DFT results

formula & space group & theory & Sc 3d projected DOS at the Fermi level (states/eV per Sc atom) & Pd 4d projected DOS at the Fermi level (states/eV per Pd atom) & Au 5d projected DOS at the Fermi level (states/eV per Au atom) \\
\hline
Sc3Mg3PdAu2 & No. 189 & r²SCAN & 1.64 & 0.15 & 0.076 \\